Calculated properties

formula; space group; method; remark; result
WPt3Cu2; P4/mmm; r²SCAN; metallic, and in good metals electrons carry most of the heat; "Wiedemann–Franz estimate of the electron thermal conductivity in PBEsol at 300 K 63 W m⁻¹ K⁻¹; Pugh ratio (K/G) 2.47; longitudinal elastic wave velocity (vl) 4.54 km/s; shear sound velocity 2.33 km/s; mean acoustic wave velocity 2.61 km/s; Debye temperature (ΘD) 321 K; minimal lattice thermal conductivity (k_min) 0.88 W m⁻¹ K⁻¹"
monoclinic V2Pd4Pt3; C2/m; r²SCAN; -; "stiffness coefficient c11 313 GPa; stiffness coefficient c12 169 GPa; stiffness coefficient c13 142 GPa; stiffness coefficient c22 274 GPa; stiffness coefficient c23 174 GPa; stiffness coefficient c33 320 GPa"